compound & system & method & remark & E_sol vs. bulk Nb [eV] \\
\hline
amorphous WN with one added Nb atom & initially placed in the largest voids and relaxed, averaged over sites & r2SCAN & not checked against measurements; a learned potential made the glass & -0.92 \\